DFT results

With GGA-PBE, we obtain for InGaPAs (space group Pmm2, no. 25) an E$_{form}$ of -0.3 eV/atom.
With PET-OMAD-S (machine-learned potential), we obtain for CsKSn$_2$P$_2$ (space group P3m1, no. 156) (SL with (m, n) = (1, 1)) a θ$_D$ from elastic constants of 201.5 K.
Calculations on Hf$_5$Ti$_5$Nb$_2$ (space group Pm, no. 6) (SL with (m, n) = (1, 1)) with MS2 yield a density of states within about 0.4 eV of the Fermi energy of 1.336 states/eV per atom.
With r²SCAN, we obtain for an ultrathin sheet of Cr$_2$S$_2$Se (bilayer, one layer rotated by 180°, S directly above Cr) a net magnetization of 1.2 Bohr magnetons per atom.
Calculations on an ultrathin sheet of tin(IV) sulfide (SnS$_2$) (2L, parallel orientation, S eclipsing S) with SevenNet-l3i5+D3(BJ) (machine-learned potential) yield an interlayer binding energy E$_b$ of the two sheets of 0.210 J m⁻².
Calculations on an ultrathin sheet of Bi$_2$SSe$_2$ (parallel-stacked bilayer, Se on top of S) with HSE06+D3(BJ) yield a theoretical VBM–CBM gap of 1.0 eV.
Calculations on HfZnCd (space group Imma, no. 74) (SL with (m, n) = (1, 1)) with LDA (remark: doubtful: the average over energy may be far from the value at the Fermi level itself, and can even change the other way) yield a density of states within about 0.4 eV of the Fermi energy of 0.929 states/eV per atom.
Calculations on an ultrathin sheet of Ga$_2$SeS (parallel-stacked bilayer, S on top of Se) with PBE+D3+SOC (remark: doubtful) yield an ionization potential of 5.5 eV.
With SevenNet-0 (machine-learned potential), we obtain for IrPt$_2$Cu$_3$ (space group P3m1, no. 156) an atomic volume of 14 Å³/atom.
Calculations on BaSrZrSnO$_6$ (space group Pmmm, no. 47) (SL with (m, n) = (1, 1)) with LDA (remark: doubtful: it includes the strain energy of another functional's geometry) yield an E$_{form}$ of -3.1 eV/atom.
Calculations on Y2GaN3 (space group P-3m1) with GGA-PBEsol yield a hole conductivity effective mass (directional harmonic mean) of 0.517 m_e.
Calculations on an ultrathin sheet of PtTe (parallel-stacked bilayer, Te on top of Pt) with r²SCAN yield a density of states within about 0.2 eV of the Fermi energy of 0.526 states/eV per atom.